Computed values

crystal  case  theory  min. W-F Wiberg bond order (WBO)  largest WBI among the W–F bonds  W–oxo Wiberg bond index  Wiberg bond order of the W–hydroxide bond  W–OH2 Wiberg bond index
aqueous [WOF3(OH)(H2O)]⁻  distorted octahedral, doublet  ωB97M-V/SMD//B3LYP-D4 with no outer waters  0.52  0.55  1.77  0.71  0.18